{"compound": "CH3C(CH2)N adsorbed on W(110)", "method": "rev-vdW-DF2", "shortest bond from adsorbate C to surface W [Å]": 2.22, "shortest bond from adsorbate H to surface W [Å]": 2.06, "shortest bond from adsorbate N to surface W [Å]": 2.07, "longest C-H bond length within the adsorbate [Å]": 1.16, "longest C-C bond length within the adsorbate [Å]": 1.50, "C-N bond length within the adsorbate [Å]": 1.40}